Simulation summary

Calculations on NaLi2BiI6 in R3 with DFT-PBEsol yield a formation energy of -1.09 eV atom⁻¹.
With DFT-PBEsol, we obtain for MgLaPd2Ge in I-4m2 a formation energy of -0.70 eV atom⁻¹.
Calculations on CsK3Pb4O6 in R3 with DFT (LDA) yield a formation energy of -1.49 eV atom⁻¹.
Calculations on Pb2MgSnTe4 in R-3m with OFR2 (remark: doubtful: it includes the strain energy of another functional's geometry) yield a formation energy of -0.50 eV atom⁻¹.
Calculations on AuC2N3 in Cmcm with PET-OMAD-S+D3(BJ) (machine-learned potential) yield a formation energy of 0.41 eV atom⁻¹.
With DFT-HSE06, we obtain for Ta3TiN2 in P3m1 (remark: doubtful: it includes the strain energy of another functional's geometry) a formation energy of -1.08 eV atom⁻¹.
Calculations on MgRuPtAl in F-43m with DFT-HSE06 (remark: doubtful: it includes the strain energy of another functional's geometry) yield a formation energy of -0.86 eV atom⁻¹.
Calculations on SrMg6In2 in P4/mmm with SCAN yield a formation energy of -0.23 eV atom⁻¹.
With DFT-PBEsol, we obtain for Ta4Cr3RuN4 in I4mm a formation energy of -0.84 eV atom⁻¹.
Calculations on Sn4GeSe5 in I4 with DFT (LDA) (remark: doubtful: it includes the strain energy of another functional's geometry) yield a formation energy of -0.38 eV atom⁻¹.
With DFT-r2SCAN, we obtain for TaZrV2N4 in Pmm2 a formation energy of -1.31 eV atom⁻¹.
With DFT-PBEsol, we obtain for Zr3In2Ga in P4/mmm a formation energy of -0.46 eV atom⁻¹.